the gas-phase dissociation GaCl(NH3)⁺ → GaCl⁺ + NH3 / ωB97M-V//ωB97X-D3(BJ) (remark: not checked against measurements) / reaction energy for dissociation at 0 K 2.16 eV
parallel-stacked bilayer MoSi<sub>2</sub>N<sub>4</sub> (AbBcBbA BcCaCcB), sites lettered from the bottom, anions in capitals / rev-vdW-DF2 (remark: not checked against measurements) / VBM relative to the vacuum level above -5.433 eV / CBM vs. vacuum (top surface) -3.831 eV
reaction RhCl(PF3)2(g) + 1/6 Al(CH3)3(g) → Rh(s) + 1/6 AlCl3(g) + 2 PF3(g) + 1/2 CH3Cl(g) / RPBE//rev-vdW-DF2 (remark: this method missed its lab check, putting depositions too far uphill) / ZPE-uncorrected reaction energy (electronic energies only) -0.28 eV / Gibbs reaction energy at 200 °C, all gases at 1 bar each -1.35 eV / Gibbs reaction energy at 300 °C, all gases at 1 bar each -1.55 eV / Gibbs reaction energy at 400 °C, all gases at 1 bar each -1.75 eV
gaseous ScCl2(NCO), name: dichloro(isocyanato)scandium / B2GP-PLYP-D3(BJ)//ωB97X-D3(BJ) (remark: not checked against measurements) / vertical ionisation energy (VIE) 11.24 eV / IE_ad 10.76 eV / vertical electron affinity 1.53 eV / electron affinity E(optimized neutral) − E(optimized anion) 1.81 eV / negative-ion vertical detachment energy 2.14 eV
amorphous multicomponent oxide with In, Ga and Zn cations in a mole ratio of 1:1:2, Ga atom (bonded to 4 O at 1.78 to 1.90 Å), defect-free, quenched sample 1 / r2SCAN (remark: such values missed their lab check; a learned potential made the glass) / ⁷¹Ga quadrupole coupling constant (C_Q) -22.8 MHz / asymmetry parameter η of the electric field gradient tensor 0.47
CoSi<sub>2</sub>, {100}-microfaceted close-packed step (A step) on the (111) surface, fluorite structure, unreconstructed, terrace ending in a whole Si-Co-Si layer, one layer high, from the vicinal (113) surface with terraces 5.4 Å wide, third lowest-energy edge termination in PBEsol at midway chemical potentials, whose least coordinated atom is Co with 4 neighbours, with 1 fewer Si atom per period than the crystal and its terraces would have / LDA on rescaled PBEsol geometries (remark: such dipoles came out smaller than the few measured ones) / dipole moment per step-edge period μ<sub>step</sub> (positive for a work function decrease) 0.543 D
Si, pair made of Al on a lattice site and Al on a lattice site (Al<sub>Si</sub>–Al<sub>Si</sub>), in its lowest form at each charge / HSE06 / ΔE<sub>f</sub> (q = -1, E<sub>F</sub> = E<sub>VBM</sub>) at a hydrostatic volume change ΔV/V<sub>0</sub> = -1.5% 103 meV / ΔE<sub>f</sub> (q = -1, E<sub>F</sub> = E<sub>VBM</sub>) at a hydrostatic volume change ΔV/V<sub>0</sub> = +1.5% -103 meV / change in defect formation energy at -2% biaxial strain in the (001) plane, most favorable orientation, charge state -1, Fermi level at the VBM 46 meV / change in defect formation energy at +2% biaxial strain in the (001) plane, most favorable orientation, charge state -1, Fermi level at the VBM -364 meV / ΔE<sub>form</sub> (-1% strain, uniaxial stress ∥ [110], q = -1, E<sub>F</sub> at VBM, most stable orientation) -66 meV / ΔE<sub>form</sub> (+1% strain, uniaxial stress ∥ [110], q = -1, E<sub>F</sub> at VBM, most stable orientation) -106 meV
hydroxylated bixbyite In<sub>2</sub>O<sub>3</sub>(111) with 3.4 bridging OH/nm², reaction O-GaMe2* + H2O → O-GaMe(OH)* + CH4 (co-reactant's ligand exchange; following O-H* + GaMe3 → O-GaMe2* + CH4; the grafted Ga is bonded to one O and one OH of the surface), 1.78 nm² cell / ωB97M-V//r2SCAN+rVV10 (remark: not checked against measurements) / adsorption energy before reaction, E(adsorbed) − E(separated) -1.08 eV / ΔE<sub>rxn</sub> from the separated reactants to the separated products -0.05 eV / reaction energy at the most stable site found, from separated reactants to separated products -1.06 eV / reaction energy ΔE, separated reactants → adsorbed products (before desorption) -0.30 eV / desorption energy of the gas-phase product 0.25 eV